PBEsol gives ordered NbAs<sub>0.5</sub>P<sub>0.5</sub> (Imm2, no. 44) a formation energy of -0.93 eV atom⁻¹.

PBEsol predicts that the (11-20) surface of MgHgSeTe (R3m) (11.1 Å film) has a computed minimum direct band gap of 0.998 eV.

PBE gives vacancy-ordered double perovskite rubidium hexachlorotitanate (111) (11.8 Å thick layer) a surface energy per unit area of 0.06 J m⁻².

In the lab, La (Fm-3m) shows a = 5.304 Å (β (fcc, A1), phase stable above 310 C) and a density of 6.15 g/cm³ (fcc, 293 K). PBEsol predicts that fcc lanthanum (Fm-3m, no. 225) has an a-axis lattice constant of 5.127 Å, a mass per unit volume of 6.846 g cm⁻³, a mean NN distance of 3.625 Å and a mean separation ⟨d⟩ between lanthanum and its 12 closest neighbors of 3.625 Å.

LDA predicts that lithium nickelate (100) (C2/m, no. 12) (7.1 Å thick layer) has a work function Φ of 6.66 eV.

PBEsol predicts that AlIn3Sb4 (P-43m) has a highest zone-center phonon frequency of the computed cell of 291.0 1/cm.

rVV10 predicts that a neutral Br-site vacancy in matlockite-type bismuth oxide bromide (cell size N<sub>atoms</sub> = 24) has a mean outward NN displacement Δr around the defect of -0.009 Å and a maximum change in position of a host atom of 0.051 Å.

r2SCAN predicts that a 2D slab of WNbS<sub>2</sub>TeSe (remark: doubtful: it includes the strain energy of another functional's geometry) has a formation energy of -0.77 eV atom⁻¹.